Within harmonic transition-state theory on r2SCAN+rVV10//rev-vdW-DF2, the reaction SiClCH3* → SiCH3* + Cl* on Si-terminated tetragonal MoSi2(112) (remark: the same calculation in rev-vdW-DF2 missed its lab check on barriers) is found to have a log10 of the forward rate constant in s⁻¹ (200 °C) of 8.5, a log10 of the forward rate constant in s⁻¹ (300 °C) of 9.2 and a log10 of the forward rate constant in s⁻¹ (400 °C) of 9.7.

the reaction Mo(N(CH3)2)(NH)* + H* → Mo(NH)* + HN(CH3)2* on Mo/N-terminated β-Mo2N(001) was studied in harmonic transition-state theory on r2SCAN+rVV10//rev-vdW-DF2 (remark: the same calculation in rev-vdW-DF2 missed its lab check on barriers; the saddle is only one stage's, and another may be higher; a much lower path may exist; DFT didn't follow the whole path), where its log10 of the forward rate constant in s⁻¹ (200 °C, per site at unit coverages) equals -10.0, its log10 of the forward rate constant in s⁻¹ (300 °C, per site at unit coverages) equals -5.9 and its log10 of the forward rate constant in s⁻¹ (400 °C, per site at unit coverages) equals -3.1.

the transfer of N(CH$_{3}$)$_{2}$ from adsorbed Al(N(CH$_{3}$)$_{2}$)I to the Al-terminated Al$_{3}$Ti(110) surface leaving adsorbed AlI was studied in harmonic transition-state theory on optB88-vdW//rev-vdW-DF2 (remark: the same calculation in rev-vdW-DF2 missed its lab check on barriers), where its log10 of the forward rate constant in s⁻¹ (200 °C) equals 3.1, its log10 of the forward rate constant in s⁻¹ (300 °C) equals 4.9, its log10 of the forward rate constant in s⁻¹ (400 °C) equals 6.2 and its log10 of the backward rate constant in s⁻¹ (300 °C, per site at unit coverages) equals 8.8.

the reaction cyclo[C(CF3)CHC(CF3)OSiO]* → SiOC(CF3)(CHC(CF3)(O))* on Rh(211) was studied in harmonic transition-state theory on optB88-vdW//rev-vdW-DF2 (remark: the same calculation in rev-vdW-DF2 missed its lab check on barriers), where its log10 of the forward rate constant in s⁻¹ (200 °C) equals 7.0, its log10 of the forward rate constant in s⁻¹ (300 °C) equals 8.0, its log10 of the forward rate constant in s⁻¹ (400 °C) equals 8.7 and its log10 of the backward rate constant in s⁻¹ (300 °C) equals 8.9.

CH$_{2}$C(ads) → CH$_{2}$(ads) + C(ads) on mixed-terminated (Al/Co) CoAl(110) was studied in harmonic transition-state theory on r2SCAN+rVV10//rev-vdW-DF2 (remark: the same calculation in rev-vdW-DF2 missed its lab check on barriers; the slab's lower magnetic state isn't used), where its log10 of the forward rate constant in s⁻¹ (200 °C) equals -8.7, its log10 of the forward rate constant in s⁻¹ (300 °C) equals -4.9 and its log10 of the forward rate constant in s⁻¹ (400 °C) equals -2.3.

the reaction CH2NCCH* → CH2NCC* + H* on Ni/Si-terminated NiSi(111) was studied in harmonic transition-state theory on rev-vdW-DF2 (remark: this method missed its lab check on barriers; the surface itself rearranges; the barrier may be too low, as DFT didn't follow the whole path), where its log10 of the forward rate constant in s⁻¹ (200 °C) equals -3.3, its log10 of the forward rate constant in s⁻¹ (300 °C) equals -0.4, its log10 of the forward rate constant in s⁻¹ (400 °C) equals 1.7, its log10 of the backward rate constant in s⁻¹ (300 °C, per site at unit coverages) equals 2.6 and its log10 of the reaction probability per collision from the gas (300 °C) equals 0.0.

the loss of one F atom from adsorbed SiH$_{3}$F to the Mo(321) surface, leaving SiH$_{3}$* and F* was studied in harmonic transition-state theory on r2SCAN+rVV10//rev-vdW-DF2 (remark: the same calculation in rev-vdW-DF2 missed its lab check on barriers; it probably has a faster way to split; only an estimate, as no saddle converged), where its log10 of the forward rate constant in s⁻¹ (200 °C) equals 5.0, its log10 of the forward rate constant in s⁻¹ (300 °C) equals 6.4, its log10 of the forward rate constant in s⁻¹ (400 °C) equals 7.3, its log10 of the backward rate constant in s⁻¹ (300 °C, per site at unit coverages) equals -2.9 and its log10 of the reaction probability per collision from the gas (300 °C) equals 0.0.

the dissociation of adsorbed TaBr into adsorbed Ta and Br on Al-terminated Al$_{3}$Ta(110) was studied in harmonic transition-state theory on rev-vdW-DF2 (remark: this method missed its lab check on barriers), where its log10 of the forward rate constant in s⁻¹ (200 °C) equals 3.1, its log10 of the forward rate constant in s⁻¹ (300 °C) equals 4.7, its log10 of the forward rate constant in s⁻¹ (400 °C) equals 5.9 and its log10 of the backward rate constant in s⁻¹ (300 °C, per site at unit coverages) equals 10.7.

the reaction Ir(MeCp)(cod)* + H* → Ir(cod)* + MeCpH* on Ir(211) (MeCpH: 1-methylcyclopentadiene, cod: 1,5-cyclooctadiene) was studied in harmonic transition-state theory on r2SCAN+rVV10//rev-vdW-DF2 (remark: the same calculation in rev-vdW-DF2 missed its lab check on barriers; a much lower path may exist), where its log10 of the forward rate constant in s⁻¹ (200 °C, per site at unit coverages) equals -3.1, its log10 of the forward rate constant in s⁻¹ (300 °C, per site at unit coverages) equals -0.2, its log10 of the forward rate constant in s⁻¹ (400 °C, per site at unit coverages) equals 1.9 and its log10 of the backward rate constant in s⁻¹ (300 °C, per site at unit coverages) equals -11.2.

Within harmonic transition-state theory on r2SCAN+rVV10//rev-vdW-DF2, the reaction CH2C* → CHC* + H* on Si-terminated ZrSi2(021) (axes c < a < b) (remark: the same calculation in rev-vdW-DF2 missed its lab check on barriers) is found to have a log10 of the forward rate constant in s⁻¹ (200 °C) of 4.1, a log10 of the forward rate constant in s⁻¹ (300 °C) of 5.6, a log10 of the forward rate constant in s⁻¹ (400 °C) of 6.7 and a log10 of the backward rate constant in s⁻¹ (300 °C, per site at unit coverages) of 3.6.

the reaction Al(C2H5)3* → Al(C2H5)2* + C2H5* on Al/Ni-terminated NiAl(110) precovered with 5.3 C2H5 per nm² (0.94 nm² cell) was studied in harmonic transition-state theory on optB88-vdW//rev-vdW-DF2 (remark: the same calculation in rev-vdW-DF2 missed its lab check on clean surfaces' barriers; the layer rearranges into a lower form than its reference; an adsorbed state may be short-lived; counts from the reactant's rearranged layer; the top may be too high, as its layer is in a higher form than the reactant's; may be too fast, as any rise to the separated fragments isn't counted), where its log10 of the forward rate constant in s⁻¹ (200 °C) equals -12.1, its log10 of the forward rate constant in s⁻¹ (300 °C) equals -8.3 and its log10 of the forward rate constant in s⁻¹ (400 °C) equals -5.7.

cyclo[C(CH$_{2}$CH$_{3}$)CH$_{2}$CH$_{2}$CH$_{2}$CH$_{2}$]* -> cyclo[C(CH$_{2}$CH$_{3}$)CH$_{2}$CH$_{2}$CH$_{2}$CH]* + H* on Si-terminated NiSi$_{2}$(111) was studied in harmonic transition-state theory on r2SCAN+rVV10//rev-vdW-DF2 (remark: the same calculation in rev-vdW-DF2 missed its lab check on barriers), where its log10 of the forward rate constant in s⁻¹ (200 °C) equals -1.4, its log10 of the forward rate constant in s⁻¹ (300 °C) equals 1.2, its log10 of the forward rate constant in s⁻¹ (400 °C) equals 3.1 and its log10 of the backward rate constant in s⁻¹ (300 °C, per site at unit coverages) equals 3.2.

the reaction Ti(CH3CH(CH3)OH)(CH3CH(CH3)O)2(NH)* → Ti(CH3CH(CH3)O)2(NH)* + CH3CH(CH3)OH* on N/Ti-terminated TiN(100) was studied in harmonic transition-state theory on optB88-vdW//rev-vdW-DF2 (remark: the same calculation in rev-vdW-DF2 missed its lab check on barriers), where its log10 of the forward rate constant in s⁻¹ (200 °C) equals 7.9, its log10 of the forward rate constant in s⁻¹ (300 °C) equals 8.8, its log10 of the forward rate constant in s⁻¹ (400 °C) equals 9.4 and its log10 of the backward rate constant in s⁻¹ (300 °C, per site at unit coverages) equals 11.6.

Within harmonic transition-state theory on optB88-vdW//rev-vdW-DF2, the dissociation of Al(acac)Cl2* into AlCl2* and acac* on Al/Rh-terminated RhAl(110) (acac: acetylacetonate) (remark: the same calculation in rev-vdW-DF2 missed its lab check on barriers; DFT didn't follow the whole path) is found to have a log10 of the forward rate constant in s⁻¹ (200 °C) of 1.1, a log10 of the forward rate constant in s⁻¹ (300 °C) of 3.7, a log10 of the forward rate constant in s⁻¹ (400 °C) of 5.6, a log10 of the backward rate constant in s⁻¹ (300 °C, per site at unit coverages) of 8.5 and a log10 of the reaction probability per collision from the gas (300 °C) of -2.4.

the reaction chd* → cyclo[CH2CHCHCHCHCH]* + H* on Si-terminated C54-TiSi2(111) (chd: 1,3-cyclohexadiene) was studied in harmonic transition-state theory on r2SCAN+rVV10//rev-vdW-DF2 (remark: the same calculation in rev-vdW-DF2 missed its lab check on barriers), where its log10 of the forward rate constant in s⁻¹ (200 °C) equals 6.9, its log10 of the forward rate constant in s⁻¹ (300 °C) equals 8.1, its log10 of the forward rate constant in s⁻¹ (400 °C) equals 9.0, its log10 of the backward rate constant in s⁻¹ (300 °C, per site at unit coverages) equals 8.0 and its log10 of the reaction probability per collision from the gas (300 °C) equals -2.7.

the reaction Ru(EtCp)(dmpd)* + O* → Ru(dmpd)* + cyclo[C(CH2CH3)(O)CHCHCHCH]* on Ru(10-15) (dmpd: 2,4-dimethylpentadienyl) was studied in harmonic transition-state theory on r2SCAN+rVV10//rev-vdW-DF2 (remark: the same calculation in rev-vdW-DF2 missed its lab check on barriers; the saddle is only one stage's, and another may be higher; a lower path, on which other bonds change too, may exist; the barrier may be far too high, as the path may not begin at the reactant's lowest pose; DFT didn't follow the whole path), where its log10 of the forward rate constant in s⁻¹ (200 °C, per site at unit coverages) equals -18.5, its log10 of the forward rate constant in s⁻¹ (300 °C, per site at unit coverages) equals -13.0, its log10 of the forward rate constant in s⁻¹ (400 °C, per site at unit coverages) equals -9.2 and its log10 of the backward rate constant in s⁻¹ (300 °C, per site at unit coverages) equals -16.1.